Calculated properties

ordered In0.5Ga0.25Al0.25Sb [R3m, No. 160]; PET-OMat-S (machine-learned potential); average volume per atom 33.3 A^3/atom